When an H atom (no metal; nearest O at 2.27 and 2.44 Å; H at 0.748 Å) at an O vacancy holding two H (charge +1; as H2; the missing O was bonded to 1 In, 2 Ga and 1 Zn; nearest metals Ga at 2.1 Å, Ga at 2.3 Å, In at 2.4 Å, Zn at 2.8 Å and Ga at 3.4 Å) in amorphous In-Ga-Zn oxide (In:Ga:Zn = 2:3:1) is calculated with HSE06 on r2SCAN geometries (remark: not checked against measurements; a learned potential made the glass; this form is never the stable one in HSE06), the ¹H isotropic hyperfine coupling constant is 18.8 MHz, the smallest-magnitude principal value of the ¹H hyperfine tensor is 15.9 MHz, the principal ¹H hyperfine coupling constant of intermediate magnitude is 18.2 MHz and the principal ¹H hyperfine coupling constant of greatest magnitude is 22.4 MHz. When Si on an Al site at the Σ7 (321)[1̄11] symmetric tilt grain boundary of CsCl-structured NiAl (substituting on the most compressed Al site, one solute atom per 0.92 nm²) is calculated with r²SCAN (remark: not checked against measurements), the segregation energy from substitutional solution in the NiAl bulk (negative when the solute is bound) is -0.53 eV. We ran r2SCAN with HSE06 band edges on cobalt at an interstitial site in cubic boron arsenide in No. 216 (remark: a lower state may be missing) and found that its ZPL energy for hole capture by the 0 charge state is 0.97 eV, its dFC (hole capture, initial charge state 0) is 0.07 eV and its PL FWHM (300 K, hole capture, initial charge 0) is 0.14 eV. When [TiOF₃(OH)]2- + HF = [TiOF₄]2- + H₂O (aqueous) is calculated with PBE0-D3(BJ)/SMD//B3LYP-D4 with 12 explicit outer waters (remark: not checked against measurements, and ωB97M-V/SMD's mean absolute error on binding constants is 1.8 log units), the log10(Keq) at T = 25 °C is 5.5. When the etch step (*Si)3SiF + HF(g) + H2O(g) → (*Si)2SiF2 + *SiH + H2O(g) (HF breaking the Si-Si back bond, with H2O as the proton's relay) on Si(111), with one H on each top Si atom (1.15 nm² cell) is calculated with r2SCAN+rVV10 (remark: not checked against measurements), the total co-adsorption energy of the two molecules in the initial state, negative for binding is -0.81 eV. When boron on the hafnium site in m-hafnium oxide (charge 0, C1 symmetry, local vibrational mode: the 3rd highest of 3, mostly of atoms other than the defect's B) is calculated with r²SCAN, the modal KE fraction (O neighbour, 1.40 Å from defect B) is 0.37, the modal KE fraction (O neighbour, 1.38 Å from defect B) is 0.33, the modal KE fraction (O neighbour, 1.36 Å from defect B) is 0.27 and the KE(defect B)/KE(mode) is 0.02. When fluorine at an interstitial site in rutile germanium dioxide (with the pure elements as reservoirs) is calculated with HSE (remark: a lower state may be missing; not checked against measurements), the defect formation energy E^f for a mid-gap Fermi level is 2.75 eV, the most stable charge state with the Fermi level at midgap is 1 e, the formation energy at the VBM for charge state +1 is 0.85 eV and the formation energy at the VBM for charge state -1 is 5.92 eV. We ran HSE06 on r2SCAN geometries on Al substituting for Ge at the 90° Shockley partial in germanium (Ge) in No. 227 (Burgers vector 1/6⟨112⟩, line along ⟨110⟩, glide plane (111), core structure: glide set, with the double-period reconstruction, one defect per 16.1 Å of line) (remark: not checked against measurements; an electronic state is unsure) and found that its stable q (core site, EF − EV = Eg/2) is -1 e and its equilibrium charge state q in the bulk for EF = E_VBM + Eg/2 is -1 e.